Computed values

1. Zr2AlN (P63/mmc): DFT (r2SCAN) states at the Fermi level 0.37 per eV per atom
2. GdTl<sub>3</sub>S<sub>3</sub> (P2<sub>1</sub>/m): r2SCAN+rVV10 energy of formation -1.15 eV/atom
3. GaLa<sub>8</sub>Sb<sub>5</sub> (I-4): r2SCAN+rVV10 elastic constant (C16) 0.6 GPa
4. PtIr<sub>2</sub>Fe (I-4m2): DFT (r2SCAN) reflectance (450 nm) 70 %, reflectance (550 nm) 68 %, reflectance (633 nm) 67 %, reflectance (650 nm) 66 %
5. MnCs<sub>2</sub>SiO<sub>4</sub> (Cmc2<sub>1</sub>): r2SCAN+U electrons per atom (filled shells, Cs 5p) 5.9, band centre from the valence band top (filled shells, Cs 5p) -8.08 eV, electrons per atom (filled shells, Mn 3d) 5.2, band centre from the valence band top (filled shells, Mn 3d) -2.28 eV, electrons per atom (filled shells, Si 3p) 0.9, band centre from the valence band top (filled shells, Si 3p) -4.46 eV
6. K<sub>2</sub>NaZn<sub>2</sub>H<sub>5</sub>C<sub>4</sub>O<sub>14</sub> (P2<sub>1</sub>/c): r2SCAN+rVV10 mean electron mass 0.69 m_e
7. BiSe2 (P1): r2SCAN+rVV10 shifted to the HSE06 gap refractive index at long wavelengths 3.67, electronic permittivity 13.5, refractive index at 589 nm 5.02, birefringence at long wavelengths 0.421, birefringence at 589 nm 0.645, onset of direct absorption at 1 per μm 1.65 eV
8. Hf4ZnC2Bi (P-6m2): DFT (r2SCAN) field gradient Vzz (Zn) -12.3 ×10²¹ V/m², field gradient's asymmetry (Zn) 0.00, quadrupole coupling size (Zn) 36.3 MHz, highest NQR line (Zn) 10.9 MHz, field gradient Vzz (C) 0.16 ×10²¹ V/m², field gradient's asymmetry (C) 0.00
9. V<sub>2</sub>HgCeO<sub>8</sub> (I-4m2): DFT (r2SCAN) energy above hull 2 meV/atom, cohesive energy 5.51 eV/atom, density 5.75 g/cm³, formation energy with spin-orbit coupling -2.464 eV/atom
10. V<sub>2</sub>Cr<sub>4</sub>O<sub>9</sub> (P-3c1): r2SCAN+U largest spin moment within a sphere 2.41 μB, best other order less best altermagnet -2.2 meV per magnetic atom
11. Ag<sub>4</sub>Y<sub>3</sub>Ge<sub>4</sub> (Immm): DFT (r2SCAN) states at the Fermi level 0.21 per eV per atom
12. ZnRh<sub>3</sub>Sc<sub>2</sub> (P-3m1): DFT (r2SCAN) colour CIELAB (L*) 76, colour CIELAB (a*) 1, colour CIELAB (b*) 9, colour CIELAB (C*) 9
13. Pa<sub>2</sub>CeNa<sub>3</sub>Se<sub>6</sub> (C2/m): r2SCAN+rVV10 mean Bader basin volume (Na) 9.5 Å³, mean Bader basin volume (Ce) 21.5 Å³, mean Bader basin volume (Pa) 22.8 Å³, mean Bader basin volume (Se) 36.6 Å³
14. CuPd3O6 (P1): r2SCAN+U energy of formation -0.56 eV/atom
15. Ir4PdIn5 (P4/mmm): DFT (r2SCAN) volume 16.9 Å³/atom
16. SnGa<sub>8</sub>In<sub>3</sub> (P3m1): DFT (r2SCAN) nearest neighbours (Ga–Ga) 2.76 Å, nearest neighbours (In–Ga) 3.18 Å, nearest neighbours (In–Sn) 3.21 Å, nearest neighbours (In–In) 3.24 Å
17. Fe<sub>13</sub>Si<sub>2</sub> (P-1): DFT (r2SCAN) resistivity times mean free path along worst axis 14.0 ×10⁻¹⁶ Ω m², spin polarisation of current 67 %
18. SnPd<sub>4</sub>Mg<sub>2</sub>Ca (R-3m): DFT (r2SCAN) permittivity at 633 nm (ε1) -6.5, permittivity at 633 nm (ε2) 11
19. Au4In3Ga (P2/c): DFT (r2SCAN) field gradient Vzz (Ga) 2.09 ×10²¹ V/m², field gradient's asymmetry (Ga) 0.40, quadrupole coupling size (Ga) 8.63 MHz, highest NQR line (Ga) 4.43 MHz
20. Zn<sub>2</sub>Li<sub>4</sub>F<sub>9</sub> (P-3c1): DFT (r2SCAN) states at the Fermi level 0.57 per eV per atom
21. Sr2CuRh3O8 (Cm): DFT (r2SCAN) electron density of states mass 10 m_e, effective density of conduction states at 300 K 8.5e+20 per cm³, distance to the next conduction band of its spin 0.21 eV, hole mass 4.3 m_e, hole density of states mass 6.0 m_e, effective density of valence states at 300 K 3.6e+20 per cm³
22. C<sub>11</sub>H<sub>15</sub>N<sub>5</sub>O<sub>3</sub>S (P2<sub>1</sub>): r2SCAN+rVV10 hole mass (along b) 6.6 m_e, hole mass (along c) 26 m_e
23. IrLaSi (P4/nmm): r2SCAN shifted to the HSE06 gap theoretical onset above band gap 0.20 eV, onset of direct absorption at 10 per μm 0.86 eV, direct absorption at 589 nm 49 per μm, efficiency of an ideal solar cell 0.5 μm thick by direct absorption 11.2 %
24. Cs<sub>2</sub>PdC<sub>2</sub>O<sub>6</sub> (C2/m): r2SCAN with spin–orbit coupling valence spin splitting 0.00 meV, valence spin splitting coefficient α 0.00 eV Å, conduction spin splitting 0.00 meV, conduction spin splitting coefficient α 0.00 eV Å